Simulation summary

## Hg₂₂CoLa₆ (Fm3̄m)
PBE results
volume per atom: 26.9 Å3/atom